According to HSE, a V_Ga center in InGaZnO₄ [P2/m, No. 10] (cations ordered, energetically most favourable configuration at each charge) (remark: a doubtful state; not checked against measurements) has a (0/-3) level relative to the valence band maximum of 1.68 eV.
At the HSE level, Se-site Ni in free-standing 2H-MoSe₂ single layer (remark: the defect holds the carrier little better than the perfect sheet does; such values missed their lab check) shows a (-1/-2) level relative to the valence band maximum of 2.47 eV, a (-1/-2) level's depth below the conduction band minimum of -0.49 eV and an ε(-1/-2) vs. vacuum of -3.25 eV.
According to rev-vdW-DF2, interstitial Te inside the layer in free-standing monolayer 2H-MoTe2 (remark: the same atoms are lower as another defect; such values missed their lab check) has a (+1/0) level relative to the valence band maximum of 0.44 eV, a (+1/0) level's depth below the conduction band minimum of 0.66 eV, an ε(+1/0) vs. vacuum of -4.64 eV, a (0/-1) level relative to the valence band maximum of 1.06 eV, a (0/-1) level's depth below the conduction band minimum of 0.05 eV and an ε(0/-1) vs. vacuum of -4.02 eV.
At the HISS level, the (Sn_Si–Pt_Si) defect complex in Si (total spin moment of 0 μB in the +2 charge state and 1 μB in the +1 charge state) (remark: this method missed its lab check) shows a (+2/+1) level relative to the valence band maximum of 0.09 eV and a (+2/+1) level's depth below the conduction band minimum of 1.33 eV.